Computed values

Q: What does a collision-limit estimate on ωB97M(2)//PBE0-D3(BJ) give for the gas-phase reaction Co(dmap)3 → Co(dmap)2 + dmap (dmap: 1-dimethylamino-2-propoxo) (remark: not checked against measurements; a ground state's spin is unsure)?
A: The log10 of an upper bound on the high-pressure rate constant in s⁻¹ (200 °C) is 3.0, the log10 of an upper bound on the high-pressure rate constant in s⁻¹ (300 °C) is 6.2 and the log10 of an upper bound on the high-pressure rate constant in s⁻¹ (400 °C) is 8.4.